Simulation summary

formula & space group & case & functional & result \\
\hline
CuGa₂Te₄ & P4̄2m & - & PBEsol & lowest q = 0 optical phonon frequency ν_opt (minus sign if imaginary) 55.61 cm⁻¹ \\
CaIrPb₂ & Cmcm & (001) biaxial strain, ε = +2% & r2SCAN & electronic DOS in a window of about ±0.2 eV centered on the Fermi energy 0.478 states/eV per atom; elastic strain energy 4.105 meV per atom; average in-plane stress (tensile positive) 1.356 GPa \\
K₃AuS₂ & R32 & - & MACE-MPA-0 (machine-learned potential) & volume 41 Å^3/atom \\
Ge₉Sn & I4̄ & (001) biaxial strain, ε = -1.6% & r2SCAN & elastic strain energy 5.410 meV per atom; average in-plane stress (tensile positive) -2.182 GPa \\